Within LAK on r²SCAN geometries, an O atom (neighbours Ga at 1.90 Å (which has 3 O), Zn at 1.98 Å (4 O), Zn at 2.02 Å (4 O), In at 2.15 Å (5 O); 2.28 Å from the defect) at an O vacancy (charge +1; the missing O was bonded to 1 In and 2 Ga; nearest metals Ga at 1.5 Å, Ga at 1.7 Å, In at 2.4 Å, In at 3.4 Å and In at 3.7 Å) in amorphous InGaZnO4 (cooled at 270 K/ps) (remark: a learned potential made the glass; this form is never the stable one in HSE06) is found to have a s-channel spin population in the atom's projector augmented-wave sphere of 0.006 electrons and a spin-up minus spin-down p occupancy of the atom's PAW sphere of 0.070 electrons.